InGaZnO4 in the amorphous state, In atom (bonded to 5 O; to 6 O without the defect; 2.64 Å from the defect) at an O vacancy holding two H (charge +2; as one H on metal and a hydroxyl; the missing O was bonded to 2 In and 1 Zn; nearest metals In at 2.0 Å, In at 2.3 Å, Zn at 2.7 Å, Ga at 3.4 Å and Ga at 3.6 Å) | LAK on r²SCAN geometries (remark: such values missed their lab check, which had only other elements; a learned potential made the glass; the structure isn't a minimum in HSE06) | ¹¹⁵In quadrupolar coupling constant C_Q 318 MHz